Computed values

[r²SCAN] Ge1 Mn1 N5 Si2 (space group #8): E_f = -0.63 eV atom⁻¹
[r²SCAN] Ge2 Hf1 N4 (space group #12): E_f = -0.69 eV atom⁻¹
[r²SCAN] Al13 In6 Mn3 O36 Sc2 (space group #8): E_f = -2.75 eV atom⁻¹
[r²SCAN+rVV10] Hg1 K3 N5 O11 (space group #62): E_f = -0.81 eV atom⁻¹
[r²SCAN] Ti10In9Ge10 (space group P21): E_f = -0.43 eV atom⁻¹
[r²SCAN+rVV10] Bi4Se5 (space group C2/m): E_f = -0.40 eV atom⁻¹
[r²SCAN+rVV10] B4 F8 O5 Sb2 (space group #1): E_f = -2.59 eV atom⁻¹
[r²SCAN+rVV10] Mn2PdBi2 (space group P2/m): E_f = -0.18 eV atom⁻¹
[r²SCAN+rVV10] As3 Co1 Cr2 V1 (space group #12): E_f = -0.34 eV atom⁻¹
[r²SCAN+U] NiGaO3 (space group Pna21): E_f = -1.51 eV atom⁻¹
[r²SCAN+U] Fe2 Mo1 O6 (space group #194): E_f = -1.67 eV atom⁻¹
[r²SCAN] C2 Nb7 (space group #12): E_f = -0.35 eV atom⁻¹
[r²SCAN+U] Na2FeIrO6 (space group R3): E_f = -1.33 eV atom⁻¹
[r²SCAN] NaCr4N4 (space group I4/m): E_f = -0.57 eV atom⁻¹
[r²SCAN+U+rVV10] MnInO(AsO4) (space group P-1): E_f = -1.80 eV atom⁻¹
[r²SCAN] Ga1 O10 V4 (space group #12): E_f = -2.33 eV atom⁻¹
[r²SCAN+U] Al2 Li3 Mn1 Nb1 O7 (space group #29): E_f = -2.74 eV atom⁻¹
[r²SCAN+U] In1 Ni1 O3 (space group #14): E_f = -1.41 eV atom⁻¹
[r²SCAN] Cu7 In6 O14 Ti1 (space group #148): E_f = -1.43 eV atom⁻¹
[r²SCAN] Ni2ZrS4 (space group Cm): E_f = -0.98 eV atom⁻¹
[r²SCAN+D4] Sb1 Se1 (space group #164): E_f = -0.22 eV atom⁻¹
[r²SCAN+U] Nb1 O6 V2 (space group #2): E_f = -2.70 eV atom⁻¹
[r²SCAN+rVV10] AuTaSbS5 (space group P-1): E_f = -0.52 eV atom⁻¹
[r²SCAN+rVV10] C8HS (space group #1): E_f = 0.00 eV atom⁻¹